Computed values

When CaCl2-type CaBr2 (Pnnm) is calculated with r²SCAN+rVV10, the G-modulus is 11.7 GPa, the E-modulus is 30.5 GPa, the Poisson's ratio (μ) is 0.30, the ρ_calc is 3.45 g/cc, the bulk modulus under hydrostatic loading is 25.5 GPa and the universal anisotropy is 1.4. Measurements on CaBr2 (Pnnm) find a density of 3.353 g/cm³ (given as specific gravity). We ran r2SCAN on Mg2NiIn3 (Cmcm) and found that its electronic density of states at the Fermi level N(E_F) is 0.23 per eV per atom. When CaMg7 (Fm-3m) is calculated with r2SCAN, the ħω_p (intraband, unscreened) is 7.16 eV, the energy of the lowest plasmon mode is 10.44 eV, the LSPR quality factor −ε′/ε″ (λ = 633 nm) is 4.7, the solar absorptivity of the opaque material is 10 %, the daylight transmission at 10 nm thickness is 41 % and the mean imaginary dielectric constant ε₂ due to interband transitions at wavelengths of 800 to 2500 nm is 28. We ran r²SCAN+U+rVV10 on KAgFe2Cl8 (P-3m1) and found that its mean net atomic charge of K from Bader analysis is 0.89 e, its mean net atomic charge of Ag from Bader analysis is 0.72 e, its mean net atomic charge of Fe from Bader analysis is 1.61 e and its mean net atomic charge of Cl from Bader analysis is -0.60 e. When PdS6I2 (P-1) is calculated with r²SCAN+rVV10, the m_h at 4° to [100] is 0.54 mₑ, the hole mass 6° off the c-axis is 3.5 mₑ and the effective hole mass at 7 degrees from the direction perpendicular to the a–c plane is 5.6 mₑ. When Y3Ag5 (P-62m) is calculated with r2SCAN, the Y 4d electron count per atom (filled states) is 2.1, the occupied Y 4d band center relative to the Fermi level is -2.12 eV, the Ag 4d electron count per atom (filled states) is 9.8 and the occupied Ag 4d band center relative to the Fermi level is -5.28 eV. We ran r²SCAN+rVV10 on BaMgSnSb2 (Cmc21) and found that its formation energy from the elements is -0.67 eV atom⁻¹. We ran r²SCAN+rVV10 shifted to the HSE06 gap on emplectite (BiCuS2) and found that its refractive index n_a at 589 nm is 4.74, its n (E ∥ b, λ = 589 nm) is 4.08 and its refractive index along the c axis at 589 nm is 4.81.